Computed values

Within DFT-PBEsol, a free-standing (110) slab, 0.42 nm thick, of Pt in Fm-3m (thickness 3 ML, temperature 300 K, current direction [1-10]) (remark: not checked against measurements) is found to have a ballistic Landauer conductance per width of 9.75 G₀/nm, an area-normalized ballistic conductance of 1.82 ×10¹⁵ S/m², a specific ballistic conductance (G/A) divided by its bulk value of 0.851, a (σ/τ)/(σ/τ)_bulk at equal constant τ of 0.901 and a percentage of ballistic conductance carried by majority-spin electrons of 47 %.

A free-standing (100) slab, 1.16 nm thick, of Ta in Im-3m (thickness 7 ML, temperature 300 K, current direction [011]) was studied in DFT-r2SCAN (remark: not checked against measurements), where its width-normalised ballistic conductance for a chemical potential shift of -0.2 eV equals 17.3 G₀/nm, its width-normalised ballistic conductance for a chemical potential shift of -0.1 eV equals 16.4 G₀/nm, its width-normalised ballistic conductance for a chemical potential shift of +0.1 eV equals 12.7 G₀/nm and its width-normalised ballistic conductance for a chemical potential shift of +0.2 eV equals 11.9 G₀/nm.

A free-standing (100) slab, 1.73 nm thick, of Ir in Fm-3m (thickness 9 ML, temperature 300 K, current direction [001]) was studied in PBEsol + non-self-consistent spin-orbit coupling on rescaled r2SCAN geometries (remark: not checked against measurements), where its width-normalised ballistic conductance for a chemical potential shift of -0.2 eV equals 33.1 G₀/nm, its width-normalised ballistic conductance for a chemical potential shift of -0.1 eV equals 33.4 G₀/nm, its width-normalised ballistic conductance for a chemical potential shift of +0.1 eV equals 33.7 G₀/nm and its width-normalised ballistic conductance for a chemical potential shift of +0.2 eV equals 34.8 G₀/nm.

Within PBEsol + non-self-consistent spin-orbit coupling on rescaled r2SCAN geometries, a free-standing (110) slab, 0.78 nm thick, of Mo3Si in Pm-3n (9 atomic planes, both outermost planes Si, [1-10] transport at 300 K) (remark: not checked against measurements) is found to have a ballistic Landauer conductance per width of 4.95 G₀/nm, an area-normalized ballistic conductance of 0.496 ×10¹⁵ S/m², a specific ballistic conductance (G/A) divided by its bulk value of 0.651 and a (σ/τ)/(σ/τ)_bulk at equal constant τ of 0.400.

A free-standing 0.57 nm thick (110) film of CuAl2 in I4/mcm (5 atomic layers, both faces Al-terminated and cut 1.35 Å above the next Al layer, with 4.9 F atoms/nm² adsorbed in an ordered layer on the top face, 300 K, current along [001]) was studied in PBEsol on rescaled r2SCAN geometries (remark: not checked against measurements), where its ballistic Landauer conductance per width equals 4.45 G₀/nm, its area-normalized ballistic conductance equals 0.608 ×10¹⁵ S/m², its specific ballistic conductance (G/A) divided by its bulk value equals 0.532, its (σ/τ)/(σ/τ)_bulk at equal constant τ equals 0.266 and its ballistic conductance ratio G/G_clean (same crystallographic direction) equals 0.646.

Within DFT-r2SCAN, a free-standing 2.28 nm thick (111) film of Mo in Im-3m (25 atomic layers, 300 K, current along [1-21]) (remark: not checked against measurements) is found to have a width-normalised ballistic conductance for a chemical potential shift of -0.2 eV of 16.2 G₀/nm, a width-normalised ballistic conductance for a chemical potential shift of -0.1 eV of 13.8 G₀/nm, a width-normalised ballistic conductance for a chemical potential shift of +0.1 eV of 13.9 G₀/nm and a width-normalised ballistic conductance for a chemical potential shift of +0.2 eV of 16.6 G₀/nm.

A free-standing (11-20) slab, 0.69 nm thick, of Os in P63/mmc (thickness 5 ML, temperature 300 K, current direction [1-100]) was studied in PBEsol + non-self-consistent spin-orbit coupling on rescaled r2SCAN geometries (remark: not checked against measurements), where its width-normalised ballistic conductance for a chemical potential shift of -0.2 eV equals 5.00 G₀/nm, its width-normalised ballistic conductance for a chemical potential shift of -0.1 eV equals 5.71 G₀/nm, its width-normalised ballistic conductance for a chemical potential shift of +0.1 eV equals 6.14 G₀/nm and its width-normalised ballistic conductance for a chemical potential shift of +0.2 eV equals 5.84 G₀/nm.

Within RPBE on rescaled r2SCAN geometries, a free-standing (0001) slab, 1.07 nm thick, of Ru in P63/mmc (5 layers of atoms, upper face decorated with ordered hydrogen adatoms (7.9 nm⁻²), J ∥ [11-20], T = 300 K) (remark: not checked against measurements) is found to have a width-normalised ballistic conductance for a chemical potential shift of -0.2 eV of 18.7 G₀/nm, a width-normalised ballistic conductance for a chemical potential shift of -0.1 eV of 20.5 G₀/nm, a width-normalised ballistic conductance for a chemical potential shift of +0.1 eV of 21.4 G₀/nm and a width-normalised ballistic conductance for a chemical potential shift of +0.2 eV of 21.5 G₀/nm.

Within DFT-r2SCAN, a free-standing (100) slab, 3.04 nm thick, of Cu in Fm-3m (thickness 17 ML, temperature 300 K, current direction [001]) (remark: not checked against measurements) is found to have a width-normalised ballistic conductance for a chemical potential shift of -0.2 eV of 40.4 G₀/nm, a width-normalised ballistic conductance for a chemical potential shift of -0.1 eV of 41.1 G₀/nm, a width-normalised ballistic conductance for a chemical potential shift of +0.1 eV of 42.8 G₀/nm and a width-normalised ballistic conductance for a chemical potential shift of +0.2 eV of 43.0 G₀/nm.

A free-standing (001) slab, 0.64 nm thick, of TiSi2 in Fddd (axes chosen so that a < b < c, 3-atomic-layer slab, ordered hydrogen overlayer on the upper surface, coverage 5.1 atoms nm⁻², 300 K, current in the [100] direction) was studied in RPBE on rescaled r2SCAN geometries (remark: not checked against measurements), where its ballistic Landauer conductance per width equals 3.32 G₀/nm, its area-normalized ballistic conductance equals 0.398 ×10¹⁵ S/m², its specific ballistic conductance (G/A) divided by its bulk value equals 0.602, its (σ/τ)/(σ/τ)_bulk at equal constant τ equals 0.322 and its ballistic conductance ratio G/G_clean (same crystallographic direction) equals 0.641.

Within DFT-r2SCAN, a free-standing (001) slab, 3.13 nm thick, of MoSi2 in I4/mmm (slab of 24 atomic planes cleaved to leave Si 1.29 Å above the underlying Mo plane on each face, conduction along [110] at 300 K) (remark: not checked against measurements) is found to have a ballistic Landauer conductance per width of 6.95 G₀/nm, an area-normalized ballistic conductance of 0.172 ×10¹⁵ S/m², a specific ballistic conductance (G/A) divided by its bulk value of 1.53 and a (σ/τ)/(σ/τ)_bulk at equal constant τ of 1.38.

A free-standing (111) slab, 3.08 nm thick, of Rh in Fm-3m (thickness 14 ML, temperature 300 K, current direction [1-21]) was studied in PBEsol + non-self-consistent spin-orbit coupling on rescaled r2SCAN geometries (remark: not checked against measurements; functionals differ widely on its moments), where its width-normalised ballistic conductance for a chemical potential shift of -0.2 eV equals 73.8 G₀/nm, its width-normalised ballistic conductance for a chemical potential shift of -0.1 eV equals 71.6 G₀/nm, its width-normalised ballistic conductance for a chemical potential shift of +0.1 eV equals 71.3 G₀/nm and its width-normalised ballistic conductance for a chemical potential shift of +0.2 eV equals 71.6 G₀/nm.